Calculated properties

When substitutional Fe on the Ga site (Fe_Ga) in GaInZnO4 (R3m, No. 160) (ordered model, neutral, 5 unpaired electrons, 1e20 defects/cm³) is calculated with HSE06 (partly with r2SCAN force constants) + T-matrix and Boltzmann transport (remark: the same calculation in r2SCAN missed its lab check; leaves out scattering by the defect's spin or reorientation; the real, disordered material conducts heat much less well), the average phonon-defect relaxation rate 1/τ at 0.5 THz, force-constant change only is 0.00061 ns⁻¹, the average phonon-defect relaxation rate 1/τ at 1 THz, force-constant change only is 0.0089 ns⁻¹, the average phonon-defect relaxation rate 1/τ at 1.5 THz, force-constant change only is 0.041 ns⁻¹, the average phonon-defect relaxation rate 1/τ at 2 THz, force-constant change only is 0.14 ns⁻¹, the average phonon-defect relaxation rate 1/τ at 3 THz, force-constant change only is 2.0 ns⁻¹ and the average phonon-defect relaxation rate 1/τ at 4 THz, force-constant change only is 3.0 ns⁻¹. When one Ti atom on free-standing monolayer h-BN with a six-atom hole (one ring) is calculated with r2SCAN+rVV10 (remark: this method missed its lab check), the depth of the deepest binding site below the free-atom energy (positive if bound) is 6.62 eV, the energy change on moving one Ti atom from the bulk to its most stable site is -1.75 eV and the energy of the most strongly bound site measured from the adatom state on the pristine sheet is -5.79 eV.